Computed values

Within HSE06, AlZn$_{3}$ (#123) (remark: doubtful: it includes the strain energy of another functional's geometry) is found to have a formation enthalpy of 0.05 eV per atom.

Ni$_{2}$Si$_{2}$Ti (#139) was studied in SCAN+rVV10 (remark: doubtful: it includes the strain energy of another functional's geometry), where its formation enthalpy equals -0.68 eV per atom.

wurtzite InN (P63mc) was studied in PET-OMat-S (machine-learned potential), where its formation enthalpy equals 0.03 eV per atom. Experiment gives it a formation enthalpy of -4.8 kcal/mol (298 K).

Within MACE-MPA-0 (machine-learned potential), Sr2Cu (Pnma) is found to have a formation enthalpy of -0.08 eV per atom.